Simulation summary

Compound; Space group; Theory; Formation energy from the elements [eV atom⁻¹]
Cu2Mg11O13; Immm; DFT (r2SCAN); -2.6